Calculated properties

## melt-quenched amorphous (B2O3)0.493(ZnO)0.284(BaO)0.224
r2SCAN with HSE06's shift results
remark: a learned potential made the glass
theoretical Eg (Tauc): 5.70 eV
index of refraction at 633 nm: 1.647

## melt-quenched amorphous Zr-Te-O (cation ratio Zr:Te = 50:50)
r2SCAN with HSE06's shift results
remark: a learned potential made the glass
theoretical Eg (Tauc): 4.07 eV
index of refraction at 633 nm: 2.125

## amorphous Si50Ba38Ta12 oxide
r2SCAN with HSE06's shift results
remark: a learned potential made the glass
theoretical Eg (Tauc): 5.46 eV
index of refraction at 633 nm: 1.703

## melt-quenched amorphous Ge-doped TiO₂ (15 cation % Ge)
r2SCAN with HSE06's shift results
remark: a learned potential made the glass
theoretical Eg (Tauc): 4.03 eV
index of refraction at 633 nm: 2.294

## melt-quenched amorphous ZrHfAlON (27.4 at.% Zr, 7.2 at.% Hf, 3.4 at.% Al, 37.2 at.% O and 24.8 at.% N)
r2SCAN with HSE06's shift results
remark: a learned potential made the glass
theoretical Eg (Tauc): 3.18 eV
index of refraction at 633 nm: 2.470

## amorphous Si51La30Zr19 oxynitride with 35% N
r2SCAN with HSE06's shift results
remark: a learned potential made the glass
theoretical Eg (Tauc): 4.02 eV
index of refraction at 633 nm: 2.037

## amorphous Ta55Te45 oxide
r2SCAN with HSE06's shift results
remark: a learned potential made the glass
theoretical Eg (Tauc): 4.07 eV
index of refraction at 633 nm: 2.099

## amorphous Ge31Sb27Te42
r2SCAN with HSE06's shift results
remark: a learned potential made the glass; this method failed a lab check: Tauc gap, between like materials
theoretical Eg (Tauc): 0.380 eV

## melt-quenched amorphous hafnium magnesium zirconium oxide (Hf₀.₅Mg₀.₂₈Zr₀.₂₂O₁.₇₂)
r2SCAN with HSE06's shift results
remark: a learned potential made the glass
theoretical Eg (Tauc): 5.37 eV
index of refraction at 633 nm: 2.030

## melt-quenched amorphous Se-Te-Ge-S (37 at.% Te, 15 at.% Ge and 10 at.% S, balance Se)
r2SCAN with HSE06's shift results
remark: a learned potential made the glass; this method failed a lab check: Tauc gap, between like materials
theoretical Eg (Tauc): 1.03 eV

## melt-quenched amorphous hafnium lanthanum aluminum zirconium oxide (Hf₀.₃₇La₀.₃₁Al₀.₂₅Zr₀.₀₇O₁.₇₂)
r2SCAN with HSE06's shift results
remark: a learned potential made the glass
theoretical Eg (Tauc): 5.51 eV
index of refraction at 633 nm: 1.980

## amorphous Y74Zr26 oxide
r2SCAN with HSE06's shift results
remark: a learned potential made the glass
theoretical Eg (Tauc): 5.34 eV
index of refraction at 633 nm: 2.037